DFT results

PBEsol+D3(BJ) gives Al1 Ba1 Cu2 S4 (I4̄2m) a N(E) within ~0.2 eV of E_F of 0.489 states/eV per atom.
LAK predicts that PdAuAg (I4mm) has a ΔE_f of -0.12 eV atom⁻¹.
GGA-PBEsol predicts that K2 Mg1 Na2 P4 Zn3 (Fmm2) (remark: without LO-TO splitting) has a highest phonon wavenumber at q = 0 (without LO–TO splitting) of 338 cm^-1.
rev-vdW-DF2 predicts that F4 Pb1 (I4/mmm) (+1% equibiaxial strain in (001)) has a unit cell dimension a of 4.377 Å, a density ρ of 6.144 g/cm^3, a mean nearest-neighbor separation of 2.069 Å, a minimum distance from Pb to its nearest neighbors of 1.989 Å, a maximum first-shell Pb–neighbour separation r_max of 2.189 Å and a strain perpendicular to the (001) plane of -0.132 %. In experiments on unstrained F4 Pb1 (I4/mmm), the density is 6.7 g/cm³. In experiments on unstrained F4 Pb1 (SnF4 type, I4/mmm), a = 4.247, c = 8.03 Å.